| crystal | space group | system | theory | remark | avg. 1NN radial relaxation around the defect (+ outward, − inward) [Å] | maximum change in position of a host atom [Å] |
|---|---|---|---|---|---|---|
| ZrYAs | I4/mmm, tetragonal | neutral As-on-Y antisite ($\mathrm{As_{Y}}$), 30-atom cell | DFT-r2SCAN | - | 0.150 | 0.165 |
| VInBaF$_6$ | P3m1, trigonal | neutral missing F atom ($\mathrm{Va_{F}}$) (site 1 of 2), 27-atom cell | DFT-r2SCAN | - | 0.067 | 0.457 |
| In$_2$Ni$_9$Sb | P4/mmm, tetragonal | neutral missing Ni atom ($\mathrm{v_{Ni}}$) (site 4 of 4), 48-atom cell | DFT-r2SCAN | - | -0.011 | 0.118 |
| Ni$_4$PdPt$_4$Fe$_3$ | Pm, monoclinic | neutral missing Fe atom ($\mathrm{v_{Fe}}$) (next to 5 Ni and 7 Pt), 24-atom cell | DFT-PBEsol | - | -0.007 | 0.048 |
| ZnPt$_2$Ir | Cmmm, orthorhombic | neutral Zn-on-Pt antisite ($\mathrm{Zn_{Pt}}$), 32-atom cell | DFT-r2SCAN | - | -0.012 | 0.116 |
| AgInTe2 | P-4m2 | neutral Ag vacancy, 32-atom cell | DFT-r2SCAN | - | -0.204 | 0.216 |
| Sr2AlNbO6 | I4/m | neutral Al vacancy, 40-atom cell | DFT-PBEsol | - | 0.090 | 0.152 |
| Ga$_4$In$_3$As$_7$ | P1, triclinic | neutral Ga-on-In antisite ($\mathrm{Ga_{In}}$) (site 1 of 3), 28-atom cell | DFT-r2SCAN | - | -0.136 | 0.141 |
| Fe$_2$NbBa$_3$O$_9$ | P$\bar{3}$m1, trigonal | neutral missing Ba atom ($\mathrm{v_{Ba}}$) (site 1 of 2), 30-atom cell | DFT-r2SCAN | - | 0.023 | 0.157 |
| Sn$_2$SSe$_2$Te | C2/m, monoclinic | neutral missing Se atom ($\mathrm{v_{Se}}$), 24-atom cell | DFT-r2SCAN | - | 0.129 | 0.509 |
| Zn$_6$MgSe$_5$Te$_2$ | R3m, rhombohedral | neutral missing Se atom ($\mathrm{v_{Se}}$) (site 5 of 5), 42-atom cell | DFT-HSE06 | - | -0.233 | 0.688 |
| Ru$_3$GeSi$_2$ | P4/mmm, tetragonal | neutral Ru-on-Si antisite ($\mathrm{Ru_{Si}}$), 24-atom cell | DFT-r2SCAN | - | 0.052 | 0.065 |
| SnPbSSe | Pm, monoclinic | neutral Pb-on-Sn antisite ($\mathrm{Pb_{Sn}}$) (next to 3 Se), 32-atom cell | r2SCAN+rVV10 | - | 0.071 | 0.072 |
| Sn$_3$Zr$_5$Si | P6$_3$/mcm, hexagonal | neutral Si-on-Sn antisite ($\mathrm{Si_{Sn}}$), 36-atom cell | DFT-r2SCAN | - | -0.060 | 0.129 |
| TaSn3S2Se6 | P3m1 | neutral S-on-Se antisite (site 5 of 6), 36-atom cell | r2SCAN+D3(BJ) | - | -0.031 | 0.031 |
| PtPd3Au2 | P4/mmm | neutral Au vacancy, 24-atom cell | DFT-r2SCAN | - | -0.032 | 0.055 |
| AlMo$_4$Nb$_5$ | P4/mmm, tetragonal | neutral Nb-on-Mo antisite ($\mathrm{Nb_{Mo}}$) (8-fold site), 40-atom cell | DFT-r2SCAN | - | 0.024 | 0.025 |
| MnFe2Co8Ni | Cmm2 | neutral Co vacancy (next to 8 Co, 2 Fe and 2 Mn), 36-atom cell | DFT-r2SCAN | - | -0.022 | 0.060 |
| Ge2Si5 | I-4m2 | neutral Ge vacancy (site 1 of 2), 70-atom cell | DFT-r2SCAN | - | -0.298 | 0.406 |
| PdZrMg | P31m, trigonal | neutral missing Pd atom ($\mathrm{v_{Pd}}$) (9-fold site), 27-atom cell | DFT-r2SCAN | - | 0.009 | 0.181 |
| FeCl$_4$ | Cmmm, orthorhombic | neutral missing Fe atom ($\mathrm{v_{Fe}}$), 40-atom cell | rVV10 | - | 0.221 | 0.891 |
| Bi$_5$Sn$_2$Sr$_4$ | P$\bar{1}$, triclinic | neutral missing Bi atom ($\mathrm{v_{Bi}}$) (site 3 of 3), 33-atom cell | DFT-r2SCAN | - | -0.041 | 0.587 |
| MgGeNb$_2$O$_8$ | Cm, monoclinic | neutral missing Nb atom ($\mathrm{v_{Nb}}$) (site 1 of 2), 36-atom cell | DFT-PBEsol | - | 0.145 | 0.527 |
| Al$_5$Co$_4$Fe | P4/mmm, tetragonal | neutral missing Co atom ($\mathrm{v_{Co}}$) (site 1 of 2), 40-atom cell | DFT-PBEsol | - | -0.028 | 0.035 |
| monoclinic ScRuPb2O6 | P21/c | neutral lead on the scandium site, 40-atom supercell | DFT-PBEsol | not the ground state | 0.115 | 0.285 |
| HfZr2Cr2N5 | C2/m | neutral Zr vacancy, 30-atom cell | DFT-PBEsol | - | 0.075 | 0.246 |
| BeGePAs | Cc, monoclinic | neutral Be-on-Ge antisite ($\mathrm{Be_{Ge}}$), 40-atom cell | DFT-r2SCAN | - | -0.144 | 0.165 |
| CoRuLaB$_2$ | I$\bar{4}$m2, tetragonal | neutral Co-on-Ru antisite ($\mathrm{Co_{Ru}}$), 25-atom cell | DFT-r2SCAN | - | -0.058 | 0.060 |
| Cu$_2$UBa$_2$S$_5$ | C2/m, monoclinic | neutral missing Ba atom ($\mathrm{v_{Ba}}$), 30-atom cell | DFT-PBEsol | - | 0.043 | 0.199 |
| rhombohedral In5GaAlP7 | R3m | neutral vacant phosphorus site (site 7 of 7), 42-atom supercell | DFT-r2SCAN | - | -0.296 | 0.361 |
| Sc3MoN4 | P2/c | neutral Mo vacancy, 32-atom cell | DFT-r2SCAN | - | 0.086 | 0.182 |
| NbHf$_2$S$_3$Te$_3$ | P3m1, trigonal | neutral missing Hf atom ($\mathrm{v_{Hf}}$) (next to 6 S), 36-atom cell | r2SCAN+D3(BJ) | - | 0.063 | 0.314 |